tetragonal SbVO<sub>4</sub> (I4<sub>1</sub>/a) | PBEsol | average electronic part of the relative permittivity: 9.782 | polarization-averaged long-wavelength refractive index: 3.128
D024 ZrPd3 (P63/mmc), (0001) surface, 20.7 Å film | PBEsol | surface energy per unit area: 1.90 J/m2